Task: estimate the DFT-r2SCAN result for an In atom (bonded to 5 O at 2.05 to 2.18 Å) in amorphous In-Zn mixed oxide with a molar In-to-Zn ratio of 5:1 (defect-free, quenched sample 2) (remark: such values missed their lab check, which had only other elements; a learned potential made the glass).
Answer: ¹¹⁵In C_Q 191 MHz and η$_Q$ 0.83

Task: estimate the HSE06 ΔSCF on r2SCAN+rVV10 geometries result for a surface O atom (bonded to 2 Al; 2.2 Å below the adsorbate-free surface's top heavy atom) beside reacted MoF6 (split into F5MoO (with O from the slab, with no bond to the surface) and F (on Al)) on a-Al$_2$O$_3$ with OH coverage of 7.2 nm⁻² (coverage 0.90 per nm²) (remark: its lab check passed, but had no case like this; one small patch, and a learned potential made the glass; the surface is metastable, as it has a lower form; includes a rearrangement of the slab; other products may be lower).
Answer: O 1s BE (vs. E$_{vac}$ of the adsorbate-free surface, one-point calibration to experiment) 535.42 eV and ΔBE(O 1s) vs. the substrate peak -0.57 eV

Q: What does ωB97M-V//ωB97X-D3(BJ) give for the gas-phase dissociative electron attachment e⁻ + BMe2(OiPr) → BMe2 + OiPr⁻ (remark: not checked against measurements)?
A: The minimum energy thermochemically required for the reaction at 0 K is 4.21 eV.

Q: What does DFT-r2SCAN give for Zn diffusion via vacancies in tetragonal molybdenum disilicide (MoSi$_2$) in I4/mmm (on Si's site, paired with a vacancy of Si)?
A: The QTAIM (Bader) net atomic charge of Zn at the saddle point is 0.07 e, the local magnetic moment on Zn in the transition state is 0.0 μB, the relaxation volume ΔV$_{rel}$ at the transition state is 1.9 Å3, the d$_{min}$(Zn-Si) at the TS is 2.43 Å and the d$_{min}$(Zn-Mo) at the TS is 2.66 Å.

Q: What does DD-r2SCAN give for a Mn atom occupying a La lattice site (Mn$_\text{La}$) in hexagonal lanthanum oxide in P$\bar{3}$m1 (in its lowest form at each charge) (remark: not checked against measurements)?
A: The acceptor level (0/1-) above E$_v$ is 2.60 eV, the pressure coefficient of the energy separation from the VBM up to the (0/-1) level is 17 meV/GPa and the rate of change with pressure of E$_C$ − E$_T$ for the (0/-1) level is -14 meV/GPa.

Q: What does DFT (LDA) give for monoclinic P21/c HfO$_2$ with 3.12% cation-site Sr doping and 1.56% of O sites vacant for charge compensation (stress-free, one quasi-random Hf31SrO63 cell)?
A: The average clamped static dielectric constant is 17.5, the smallest eigenvalue of the static ε$_r$ tensor at zero strain change is 14.4, the intermediate principal static dielectric constant at constant strain is 18.3 and the greatest principal value of the static relative permittivity tensor at zero strain change is 19.7.

Q: What does DD-PBE0 on HSE06 geometries give for the O vacancy neighboring H at an interstitial site (V$_\text{O}$–H$_\text{i}$) in monoclinic HZO (HfZrO$_4$) in Pc (polar orthorhombic phase, Hf and Zr in alternate (001) planes, charge -2, spin 1/2, on the O site with 1 Hf and 2 Zr at a mean 2.11 Å, about C1 symmetry)?
A: The total spin population on the H atoms is 0.12 electrons, the total spin population on the Hf atoms is 0.02 electrons, the total spin population on the O atoms is 0.21 electrons and the total spin population on the Zr atoms is 0.65 electrons.

Task: estimate the DFT-r2SCAN result for Ag-for-Ta substitution in amorphous Cu$_{50}$Ta$_{50}$ (mean over sites) (remark: this method missed its lab check; a learned potential made the glass; only 2 sites gave a value; sites were chosen for an easy hop of the host's atom).
Answer: ΔQ relative to Ta self-diffusion (ΔE$_m$ − E$_b$, vacancy mechanism, E$_b$ > 0 for attraction) -0.28 eV

Q: What does rev-vdW-DF2 give for the reaction SiHF* → SiH* + F* on Si-terminated MnP-type RhSi(011) (axes b < a < c)?
A: The F-Si separation at the saddle point for the dissociating bond is 2.42 Å, the magnitude of the TS imaginary frequency with the slab atoms held fixed is 51 cm-1, the net charge on the adsorbate at the saddle point (Bader partitioning) is -0.03 e and the ZPE correction to E$_a$,fwd is -0.04 eV.

Q: What does transition-state theory on r2SCAN+rVV10 give for the reaction HfCp(NMe2)3 → C11H22HfN3* + H* (by C-H scission; HfCp(NMe2)3 = (cyclopentadienyl)tris(dimethylamido)hafnium) at a full inhibitor layer of trimethoxy(propyl)silane (bound by Si(nPr)(OMe)3 → SiC5H13O2* + CH2O* + ½ H2; 2.0 per nm²) on clean (110) surface of tungsten (1.48 nm² cell, gas at 10 Pa) (remark: not checked against measurements; the inhibitors move aside, over an unknown barrier; with estimated vibrations)?
A: The Arrhenius activation energy at 250 °C, relative to the adsorbed state is 1.48 eV, the log10 of the prefactor of the reaction from the adsorbed state in s⁻¹ at 250 °C is 8.2, the log10 of the surface reaction rate constant relative to the adsorbed state, k in s⁻¹, T = 250 °C is -6.0 and the log10 of the reactive sticking probability at 250 °C is -17.4.

Q: What does HSE06 on r2SCAN geometries give for an O atom (bonded to 3 In; 2.70 Å from the defect) at an O vacancy holding one H (charge +1; as H on metal; the missing O was bonded to 2 In and 1 Ga; nearest metals In at 2.0 Å, Ga at 2.0 Å, In at 2.1 Å, Ga at 3.0 Å and In at 3.5 Å) in low-density non-crystalline InGaZnO$_4$ (mass density 5.24 g/cm³) (remark: such values missed their lab check; a learned potential made the glass)?
A: The nuclear quadrupole coupling constant C_Q of ¹⁷O is 6.20 MHz.

Q: What does ωB97X-D3(BJ) give for gaseous CHF2 (name: difluoromethyl radical)?
A: The mode 1 harmonic frequency (6 modes sorted low to high) is 552 cm-1, the mode 2 harmonic frequency (6 modes sorted low to high) is 1006 cm-1, the mode 3 harmonic frequency (6 modes sorted low to high) is 1193 cm-1, the mode 4 harmonic frequency (6 modes sorted low to high) is 1206 cm-1, the mode 5 harmonic frequency (6 modes sorted low to high) is 1343 cm-1 and the mode 6 harmonic frequency (6 modes sorted low to high) is 3139 cm-1.

Q: What does DFT-r2SCAN give for a Ga atom (neighbours O at 1.84, 1.86 and 1.90 Å; nearest metal Zn at 2.68 Å; 3.86 Å from the defect) with the most spin in its sphere at an O vacancy holding one H (charge 0; as H on metal; the missing O was bonded to 1 Ga and 3 Zn; nearest metals Ga at 1.8 Å, Zn at 2.0 Å, Zn at 2.0 Å, Zn at 2.6 Å and In at 3.3 Å) in amorphous In-Ga-Zn oxide (In:Ga:Zn = 1:3:6) (remark: a learned potential made the glass; this form is never the stable one in HSE06)?
A: The spin-up minus spin-down s-electron count in the atomic PAW sphere is 0.109 electrons, the p-projected spin density integrated over the atomic PAW sphere is 0.109 electrons and the d contribution to the atomic spin moment inside the PAW sphere is 0.008 electrons.

Task: estimate the DFT-HSE06 result for N on O's site next to a vacancy of Ga in beta-Ga2O3 in C2/m (charge +3, spin 1/2, on the Ga site with 4 O at a mean 1.84 Å and the O site with 3 Ga at a mean 1.91 Å, about Cs symmetry, nucleus: Ga with 5 O at 1.89 to 2.03 Å, 3.27 Å from the atom with the most spin, mean of 2 alike) (remark: the isotropic part lacks core polarization).
Answer: principal value of A(⁶⁹Ga) closest to zero 4.67 MHz, ⁶⁹Ga A-tensor eigenvalue of intermediate magnitude 4.83 MHz and gallium-69 hyperfine parameter along the principal axis of strongest coupling 8.73 MHz

Task: estimate the r2SCAN+rVV10 result for the reaction Si-O + H2O → Si-OH + H-O of one molecule with one Si-O bond in organosilicate glass (SiCOH) with 25% of its bridges as Si-CH$_2$-Si (Si$_{32}$C$_{16}$O$_{48}$H$_{32}$ model) (at one 1.63 Å bond picked for a low transition state, with the attacked Si bonded to 3 O and 1 C, and the leaving O to 2 Si at an angle of 138° to the bond) (remark: the glass is a bond-switching model).
Answer: zero-point contribution to the precursor-state energy (referenced to the gas-phase molecule and pristine glass) 0.07 eV and ΔZPE of reaction (vs. free molecule + bare glass) 0.12 eV

Task: estimate the HISS result for V_O–S complex near the a-HfO$_2$/a-In$_2$O$_3$ interface (1.0 Å into the amorphous HfO2 from interface 1) (remark: one site in one model; a metastable level in HSE06; the same calculation in HSE06 missed its lab check).
Answer: (+4/+3) charge transition level above the a-In$_2$O$_3$ VBM 2.10 eV, (+3/+2) charge transition level above the a-In$_2$O$_3$ VBM 0.85 eV and (+1/0) charge transition level above the a-In$_2$O$_3$ VBM 1.04 eV